crystal & system & method & remark & result \\
\hline
S on N's site with added H near the interface of Si3N4 on the polar faces of GaN & Si$_3$N$_4$/GaN interface 1, gallium-polar (0001) orientation of the GaN, 3.9 Å into the GaN & HISS & one site in one model; a metastable level in HSE06; the same calculation in HSE06 missed its lab check & transition level above valence band of GaN (+2/+1) 3.73 eV; transition level above valence band of GaN (+1/0) 2.52 eV \\
an N vacancy near the interface of SiO2 on GaN(1-100) & 1.7 Å into the GaN from interface 1, at a site bonded to 4 Ga & TASK & one site in one model; a metastable level in HSE06; includes a wider rearrangement of the stack; the same calculation in HSE06 missed its lab check & transition level above valence band of GaN (0/-1) 2.72 eV \\